Calculated properties

According to harmonic transition-state theory on RPBE//rev-vdW-DF2, the reaction CF3C(O)CC(CF3)O* → CF2C(O)CC(CF3)O* + F* on Rh(211) has a log10 k_f(200 °C) in s⁻¹ of 4.5, a log10 k_f(300 °C) in s⁻¹ of 6.1, a log10 k_f(400 °C) in s⁻¹ of 7.2 and a log10 k_b (s⁻¹ per site, unit coverages) at 300 °C of -4.2.